Compound, Symmetry, Functional, Average volume per atom [Å³ per atom]
Al7As3Sb4, R3m, r²SCAN, 26.6